First-principles data

Compound  System  Method  Remark  Nuclear quadrupole coupling constant C_Q of ⁶⁷Zn [MHz]  Quadrupole asymmetry parameter η
amorphous Ga-Zn oxide (Ga:Zn = 1:5)  Zn atom (neighbours O at 1.79, 1.82 and 2.11 Å; nearest metal Zn at 3.02 Å; 2.32 Å from the defect) at an O vacancy (charge +2; the missing O was bonded to 5 Zn; nearest metals Zn at 2.3 Å, Zn at 2.3 Å, Zn at 2.4 Å, Zn at 2.6 Å and Zn at 2.7 Å)  LAK on r2SCAN geometries  such values missed their lab check; a learned potential made the glass; includes a lasting rearrangement of the glass  -53.1  0.83